Calculated properties

At the PBE+D3(BJ) level, ordered Cd0.5Zn0.5Ga2O4 [C2/m, #12] (+0.5% biaxial strain in the (001) plane) shows a conduction-band effective mass of 0.18 m₀.